## M-phase (P21/c) Hf₀.₅Zr₀.₅O₂ (-111) film with 6 layers of metal ions and vacuum on both sides, Hf–Zr alternating planes, no adsorbates, 1 Ca_Hf + 1 V_O / 44 Å², dopants in the outermost cation layer
r2SCAN+rVV10 results
remark: not checked against measurements
mean effective coordination number of Ca: 4.9
mean bond length of Ca: 2.305 Å
mean Bader charge of Ca: 1.61 e
shortest distance from Ca to O vacancy: 2.07 Å
mean change in the bond vectors far from the dopants: 0.01 Å